Computed values

KRbAgRhF6 (F-43m) by r2SCAN meta-GGA (remark: doubtful: the cell and its end members may not have kept one structure) -> energy of mixing from Rb2AgRhF6 and K2AgRhF6 in the Fm-3m structure 0.581 meV/atom